Simulation summary

monoclinic Si4GeSn3 (Cm), (001) in-plane biaxial strain of -3%
functional: DFT (LDA)
density of states within about 0.2 eV of the Fermi level: 0.146 states/eV per atom
energy relative to the unstrained cell: 17.40 meV/atom
mean in-plane stress, positive in tension: -3.807 GPa

orthorhombic HgB2CSn (Pmn21)
functional: rev-vdW-DF2
density of states within about 0.2 eV of the Fermi level: 0.300 states/eV per atom

Zr4WSi5 (R-3m), at 4 GPa
functional: DFT (r2SCAN)
remark: doubtful
density of states within about 0.2 eV of the Fermi level: 0.280 states/eV per atom

hexagonal MnTe (P63/mmc), under an applied pressure of 1 GPa
functional: DFT (PBE)
remark: doubtful
density of states within about 0.2 eV of the Fermi level: 0.385 states/eV per atom